Within optB86b-vdW, the (100) surface of Sn2Te5 [C2/m] (17.5 Å film) is found to have an electron affinity (EA) of 4.0 eV.